We ran PET-OMat-S (machine-learned potential) on a neutral Se vacancy (V_{Se}) in a sheet of niobium(IV) selenide (+2.4% in-plane biaxial strain, 36-atom supercell, Nb-rich conditions) and found that its formation energy is 1.0 eV.
When In3Al3P3Sb2As [P31m] is calculated with LAK (remark: doubtful: it includes the strain energy of another functional's geometry), the formation energy is -0.3 eV per atom.
When the (001) surface of Hg2P3Cl [C2/c] (11.2 Å film) is calculated with GGA-PBE (remark: doubtful: it includes the strain energy of another functional's geometry), the surface energy is 0.5 J/m².
We ran r²SCAN on As substituting for Ge in GeSi7 [Pm] (1 in 4) and found that its lattice constant a is 6.350 Å, its lattice constant b is 3.844 Å, its lattice constant c is 6.683 Å, its mean distance from the doped site to its 4 nearest neighbours is 2.430 Å and its change in volume per atom is -0.008 %.